DFT results

r²SCAN run on layered hexagonal phase of AlN containing beryllium at 4.17% and titanium at 4.17% of the cation sites, constrained to stay flat, fully relaxed, single Al44Be2Ti2N48 SQS (remark: not checked against measurements) finished: energy difference from the wurtzite phase, E − E_wurtzite = 202.8 meV per formula unit
r2SCAN ΔSCF on HSE06 geometries run on amorphous HfO2 on amorphous Al2O3, added F atom (bonded to 1 Al at 1.91 Å and 1 Hf at 2.12 Å with an angle of 139°; 0.1 Å into the amorphous Al2O3 from the interface) at an O vacancy with added F (charge +1; 0.1 Å into the amorphous Al2O3 from the interface) in a stack (remark: atoms' shifts narrowly missed their lab check; one small model of the interface; includes a wider rearrangement of the stack; atoms move off their sites) finished: core-level F 1s binding energy (on a scale that puts the mean O 1s line of the amorphous Al2O3 at 531 eV, calibrated to one measured line of each element) = 685.23 eV
ωB97M-V//r2SCAN+rVV10 run on amorphous AlF3, ligand transfer F* + AlH(CH3)2 → H* + AlF(CH3)2, which hands H to a top Al atom (originally bonded to 5 F), 1.39 nm² cell (remark: r2SCAN+rVV10 missed its lab check on barriers; a higher saddle may lie on the way; one site of one small amorphous model; the barrier may be largely the molecule's release from another site) finished: intrinsic activation energy (relative to the adsorbed reactant) = 0.87 eV, transition-state energy relative to the separated reactants = -1.03 eV, reverse activation barrier relative to the adsorbed products = 0.41 eV
r2SCAN-D4//ωB97X-D3(BJ) run on entrance-channel complex of the gas-phase ScBr3 + BCl3 → ScBr2Cl + BBrCl2 exchange reaction, spin-zero state (remark: not checked against measurements) finished: H − H(separated reactants) at 298 K = -52.9 kJ mol⁻¹
r2SCAN+rVV10 run on polar Pca2₁ ZrO2 with cation-site fractions of 6.25% Ca and 12.5% Nb, zero external stress, single Zr26Nb4Ca2O64 SQS cell, concerted ferroelectric switching via tetragonal geometry finished: V‡ per cation site = 34.05 Å^3, calculated band gap (at the transition state) = 3.55 eV
r²SCAN run on amorphous In-Ga-Zn oxide (In:Ga:Zn = 1:4:1), Ga atom (bonded to 4 O; 3.26 Å from the defect) at an O vacancy (charge +2; the missing O was bonded to 2 In and 1 Ga; nearest metals In at 2.3 Å, Ga at 2.7 Å, In at 2.8 Å, Ga at 3.1 Å and Ga at 3.3 Å) (remark: not checked against measurements; a learned potential made the glass; without the cell's charged background, about 0.2 eV higher per unit of positive charge; with the core hole its sign may differ) finished: Ga 1s BE shift (initial state only) vs. mean Ga BE of the defect-free film = 0.04 eV, Ga 1s BE shift (initial state only, same atom, defective minus pristine) = 0.13 eV
HSE06 ΔSCF on r2SCAN+rVV10 geometries run on bare h-La2O3(0001), Ru atom (bonded to 4 O, and to O of the surface) of intact adsorbed RuO4, θ = 0.83 nm⁻² (remark: not checked against measurements; a little less sure, as it converged slowly; less sure for a transition metal in a compound) finished: ΔBE(Ru 3d5/2) vs. gas-phase RuO4 (reference Ru bonded to 4 O) = -4.01 eV
r2SCAN on HSE06 geometries run on monoclinic hafnium dioxide [P21/c], C–Mg defect pair (C_{O}–Mg_{Hf}), charge +1, spin 1/2, on the O site with 3 Hf at a mean 2.08 Å, about C1 symmetry, nucleus: Mg with 6 O at 1.97 to 2.46 Å and 1 C at 2.16 Å, part of the defect, 2.16 Å from the atom with the most spin (remark: the isotropic part lacks core polarization) finished: isotropic hyperfine constant a(²⁵Mg) = -13.5 MHz, b(²⁵Mg) = (A∥ − a)/2 = -1.94 MHz
HSE06//r2SCAN+rVV10 run on initially bare InP(110), after adsorbing 1.4 Br per nm², 1.47 nm² cell (remark: r2SCAN+rVV10 missed its lab check on level shifts) finished: VBM of the upper half of the slab vs. vacuum = -6.01 eV, LUMO level of the upper half of the slab relative to vacuum = -4.17 eV
r2SCAN ΔSCF on r2SCAN+rVV10 geometries run on α-cristobalite SiO2(101) with 4.9 single silanols per nm², O atom (in C10H24N3O3W; bonded to H and O; accepting 2 H bonds from O, donating an H bond to O) of the adsorbed product of the step O-W(NtBu)2(NMe2)* + O3 → O-W(NtBu)2(NMeCH2-OOOH)* (earlier: W(NtBu)2(NMe2)2 binds at O-H and loses NMe2 as HNMe2), coverage 0.61 per nm² (remark: not checked against measurements; the product may have lower forms) finished: initial-state part of the O 1s XPS chemical shift relative to oxygen bonded to one neighboring oxygen in O3 vapor = -0.71 eV
PBEsol on rescaled r2SCAN geometries run on copper [Fm-3m], (111) cleavage with Sn replacing Cu atoms at the fracture plane, Sn areal density 6.03 nm⁻², i.e. 1 per 3 in-plane primitive cells, uncharged cell, interlayer spacing 2.06 Å at the cut (remark: the same calculation in r2SCAN missed its lab check) finished: change in relaxed work of separation per Sn atom (bulk-to-surface segregation energy, negative if embrittling) = -1.42 eV, relative change in relaxed W_sep vs. the pure crystal = -42.0 %
optB88-vdW//rev-vdW-DF2 run on the reaction Ir(C2H4)2(acac)* → Ir(C2H4)2* + acac* on Ir(111) precovered with 11.2 Al per nm², 1.61 nm² cell, acac: acetylacetonate (remark: the same calculation in rev-vdW-DF2 missed its lab check on clean surfaces' barriers; the surface itself rearranges; the search may have missed a lower arrangement of the layer; DFT didn't follow the whole path) finished: apparent activation energy relative to the gas-phase reactant = -3.41 eV